Computed values

With RPBE on r2SCAN geometries, we obtain for Te_Cu at the (111) CTB in Cu (Fm$\bar{3}$m) (remark: not checked against measurements) a segregation energy (on the site nearest the fault plane, negative if bound) of -0.066 eV. Calculations on gaseous SiF(OEt) (name: ethoxofluorosilicon) with ωB97M-V without VV10//ωB97X-D3(BJ) yield a dipole moment of 1.50 D. Calculations on the ISF lying in the (111) plane of Ag (Fm$\bar{3}$m) (2% biaxial compressive strain in the plane) with r2SCAN meta-GGA (remark: not checked against measurements) yield a fault energy of 14.3 mJ/m². Calculations on the band of the Si-H stretch of SiH bonded to Si (one mode per cell) at the reacting site after the step SiH2CH3* → SiH* + CH4(g) (at two bonded surface atoms (Si-SiH2CH3 and Si-H)) on otherwise H-terminated Si(110) (simulation cell of 1.3 nm²) with r2SCAN+rVV10 (remark: the product may have lower forms) yield a harmonic wavenumber of 2021 cm-1, an anharmonic wavenumber (Morse estimate) of 1942 cm-1 and a harmonic wavenumber with D in place of H of 1453 cm-1. Calculations on formation of cyclo[CH$_2$CH$_2$CH$_2$CHCHCH]* and H* from cyclo[CH$_2$CH$_2$CH$_2$CH$_2$CHCH]* on the Ru(10$\bar{1}$1) facet with optB88-vdW//rev-vdW-DF2 (remark: not checked against measurements) yield a reaction energy (each species adsorbed separately) of -0.37 eV. Calculations on gaseous SiH2(tBu) (name: (tert-butyl)dihydridosilicon) with ωB97M-V//ωB97X-D3(BJ) (remark: not checked against measurements) yield a vertical ionization energy of 7.76 eV, an adiabatic ionization energy of 6.73 eV, a vertical electron affinity of 0.80 eV and an anion vertical detachment energy of 1.85 eV. Calculations on an O vacancy with added H near the interface of orthorhombic Hf0.5Zr0.5O2(100) on amorphous SiO2 (offset 0.3 Å from interface no. 1 toward the interior of the orthorhombic Hf$_{0.5}$Zr$_{0.5}$O$_2$) with r2SCAN meta-GGA (remark: one site in one model; shallow levels aren't counted; the passivant doesn't stay bonded at the defect; includes a wider rearrangement of the stack; its depth differs with its charge) yield a stable charge with the Fermi level at the VBM of orthorhombic Hf0.5Zr0.5O2 of 3 e and a stable charge with the Fermi level at the CBM of orthorhombic Hf0.5Zr0.5O2 of -1 e. Calculations on reacted Cl2 (split into 2 × Cl (on W)) on adsorbate-free W(110) (surface coverage 0.88 nm⁻²) with r2SCAN on r2SCAN+rVV10 geometries (remark: other products may be lower) yield a work function with the adsorbate of 4.64 eV.